DFT results

Compound	Symmetry	experimental value	Theory	Result
A15 V3Si	Pm-3n	bulk modulus 176.37 GPa (298 K, adiabatic)	SevenNet-l3i5 (machine-learned potential)	bulk modulus B0 178 GPa
GeSb2S4	I-4m2	-	MACE-MPA-0 (machine-learned potential)	cell volume per atom 23.4 Å³ per atom